crystal & symmetry & case & theory & remark & result \\
\hline
Ag2CdSiSe2S2 & C2 & Li(Cd) defect, in the growth that favours it most & r2SCAN with HSE06 band edges & - & formation energy with Fermi level in mid gap 0.11 eV \\
Sr3Ge2N2 & P21/m & - & r2SCAN & - & energy of formation -0.81 eV per atom \\
SrNiIn4 & Cmcm & In–Ni exchange defect, charge: 0 & r2SCAN & - & energy to exchange two nearby atoms 1.49 eV \\
Lu3Al5O12 garnet & - & Si(Al) defect, site 24d at 0.38 0 0.25 & r2SCAN with HSE06 band edges & further charges may be stable & unpaired electrons (charge +1) 0.00; unpaired electrons (charge 0) 1 \\
EuIn2P2(0001) & P63/mmc & In-terminated, with P beneath & r2SCAN+rVV10 & - & moment within spheres of topmost atoms (Eu) 6.77 μB \\
CaAu0.5Zn1.5 & Imma & random alloy & r2SCAN & - & energy of formation -0.47 eV per atom \\
CuB(S0.375Se0.625)2 & I-42d & substitutionally disordered alloy & HSE06 & - & computed band gap with spin-orbit coupling 2.39 eV; computed gap bowing 0.50 eV \\
LiNb0.625Ta0.375O3 & R3c & substitutionally disordered alloy & HSE06 & - & computed band gap 5.09 eV \\
Y3Al5O12 garnet & - & Mg(Y) defect & r2SCAN with HSE06 band edges & further charges may be stable & unpaired electrons (charge +1) 0.00; unpaired electrons (charge 0) 1; unpaired electrons (charge -1) 0.00 \\
AsSF & P21/m & Cl(S) defect, in the growth that favours it most & r2SCAN+rVV10 with HSE06 band edges & - & formation energy with Fermi level in mid gap 1.24 eV \\
zircon-type bismuth vanadium tetraoxide & - & Vac(O) defect & r2SCAN with HSE06 band edges & further charges may be stable & transition level above valence band (+2/+1) 2.69 eV; transition level below conduction band (+2/+1) 1.06 eV; transition level above valence band (+1/0) 3.11 eV; transition level below conduction band (+1/0) 0.63 eV \\
corundum (aluminum(III) oxide) & - & F(O) defect & PBE0 & - & transition level above valence band (+1/-1) 7.90 eV \\